DFT results

Compound; Symmetry; Method; Lowest antisite pair formation energy [eV]
Pd7MnAs2; I4/mmm; r2SCAN; 1.40
MnCu2SiTe4; I-42m; r2SCAN+rVV10; 0.22